Calculated properties

| Crystal | Theory | Remark | log10 of the high-pressure-limit rate constant (cm³ molecule⁻¹ s⁻¹) at 100 °C | log10 of the high-pressure-limit rate constant (cm³ molecule⁻¹ s⁻¹) at 200 °C | log10 of the high-pressure-limit rate constant (cm³ molecule⁻¹ s⁻¹) at 300 °C | log10 of the high-pressure-limit rate constant (cm³ molecule⁻¹ s⁻¹) at 400 °C |
|---|---|---|---|---|---|---|
| AlF₃ + Si₂H₆ → Al(SiH₃)F₂ + SiH₃F (silylation, gas phase) | transition-state theory with Eckart tunneling on PBE0-D3(BJ)//ωB97X-D3(BJ) | not checked against measurements | -23.2 | -21.2 | -19.9 | -18.9 |